DFT results

[HSE06] intermetallic Rh3Ga, (111)-oriented slab, ca. 13 Å thick, outermost gallium exchanged for aluminum: computed energy band gap = 0.00 eV
[r2SCAN] intermetallic RhAl8 [I4/mmm]: computed energy band gap = 0.00 eV
[HISS+SOC] intermetallic SrMg2PtGa [I4mm], (100) surface plane, 6.6 Å slab: computed energy band gap = 0.00 eV
[HSE06] Cu2PSe4 [I-42m], (101) surface, 14.5 Å film: computed energy band gap = 0.00 eV